Crystal, Symmetry, System, Functional, Remark, Substitution energy E_sub [eV]
AuPt₁₂Sb₃, #123, "Fe-for-Pt substitution (site 1 of 5), 1 out of 24", r²SCAN, -, -0.53
Ga4AlN2P3, R3m, "Ge substituting for Ga (site 3 of 4), 1 in 12", GGA-PBEsol, doubtful: it relaxed to a cell whose proportions differ from the given one's by over 8%, 1.26
HgCd₃SeTe₃, #156, "P-for-Te substitution (next to 4 Cd), 1 out of 12", PBEsol+D3, doubtful: it includes the strain energy of another functional's geometry, 1.12
Mg2WPd9, P4/mmm, "Sn substituting for Mg, 1 in 8", r²SCAN, -, -0.19
Sc₅Si₂Sb, #69, "Zr-for-Sc substitution (4-fold site), 1 out of 20", HSE, -, -0.04
ZrSn4S7Se3, P3m1, "P substituting for Se (site 1 of 3), 1 in 9", MS0, doubtful: it includes the strain energy of another functional's geometry, 2.06
ZrFe3B2, P6/mmm, "Cr substituting for Fe, 1 in 18", GGA-PBEsol, -, 0.68
gallium(III) sulfide, #109, "Ge-for-Ga substitution, 1 out of 16", optPBE-vdW, doubtful: it includes the strain energy of another functional's geometry, 1.90
LaAlGe, P63/mmc, "In substituting for Al, 1 in 12", r2SCAN+SOC, -, 0.32
Sn₂CaO₄, #74, "Sb-for-Sn substitution (6-fold site), 1 out of 8", PBEsol+D3(BJ), -, 1.79
kesterite-type CZTS, -, "Pt-for-Zn substitution, 1 out of 4", r²SCAN, -, 2.43
Al₂In₂N₃Sb, #6, "C-for-N substitution (site 3 of 6), 1 out of 12", GGA-PBEsol, -, 1.91
W₂Nb₂S₅Se₃, #1, "Cl-for-Se substitution (site 1 of 3), 1 out of 6", r2SCAN+rVV10, -, 0.32
AlFe₄W, #216, "Ga-for-Al substitution, 1 out of 4", PET-OMat-S (machine-learned potential), -, 0.70
L12 Co₃V, -, "Pb-for-vanadium substitution, 1 out of 8", HSE, -, 2.70
RhIrBaB₂, #119, "P-for-B substitution, 1 out of 10", vdW-DF3-opt2, -, -1.15
ordered WSe₁.₅Te₀.₅, #1, "Bi-for-Se substitution (site 5 of 6), 1 out of 12", r2SCAN+D3(BJ), -, 2.53
Ga₃InSe₃S, -, "Zn-for-Ga substitution (next to 1 In, 1 S and 2 Se) in a sheet, 1 out of 12", r²SCAN, -, 0.70
Ga₄NP₃, #25, "Te-for-P substitution (site 2 of 2), 1 out of 12", GGA-PBEsol, -, 0.89
Ni₄Fe, #166, "Cu-for-Ni substitution (next to 3 Fe and 9 Ni), 1 out of 28", GGA-PBEsol, -, 0.28
sodium triniobate, #72, "Ti-for-Nb substitution (8-fold site), 1 out of 6", HSE, doubtful: it includes the strain energy of another functional's geometry, 2.62
Y2Ir4NiGa3, C222, "Ge substituting for Ga (4-fold site), 1 in 9", GGA-PBEsol, -, -0.11
tantalum disulfide, -, "Bi-for-S substitution in a sheet, 1 out of 24", GGA-PBEsol, doubtful, 2.29
HfZr3O, R-3m, "Se substituting for O, 1 in 7", BEEF-vdW, doubtful: it includes the strain energy of another functional's geometry, 4.70
Zn₇Pt₄Ca₃, #2, "Al-for-Zn substitution (next to 3 Pt and 5 Zn), 1 out of 14", GGA-PBEsol, -, -0.55
L12 Ru₃Nb, -, "Au-for-Ru substitution, 1 out of 24", HSE, -, -0.07
wadsleyite (magnesium orthosilicate), -, "Cd-for-Si substitution, 1 out of 8", r2SCAN+rVV10, doubtful: the cell isn't fully relaxed, 9.69
Ga₄BaO₇, #31, "Cd-for-Ga substitution (site 1 of 2), 1 out of 16", SevenNet-l3i5 (machine-learned potential), -, 3.68
cubic yttrium oxide, -, "vanadium-for-Y substitution (site 1 of 2), 1 out of 16", HSE, doubtful: it includes the strain energy of another functional's geometry, 3.11
Ru₂USi₂, #12, "Zr-for-U substitution, 1 out of 6", LDA, doubtful: it includes the strain energy of another functional's geometry, -1.32
hcp cobalt, #194, "substitutional Hf atom, 1 out of 36", GGA-PBEsol, -, -0.06
CaZrMn4Si4, P4/mmm, "Ta substituting for Zr, 1 in 4", PET-OMat-S (machine-learned potential), -, 1.64